When Ca2ScNbO6 [P4/mmm] is calculated with r²SCAN (remark: doubtful), the electron effective mass m* is 0.45 m_e. When AlBN2 [P-4m2] (-1.5% biaxial strain in the (110) plane) is calculated with GLLB-SC, the electron effective mass m* is 0.45 m_e.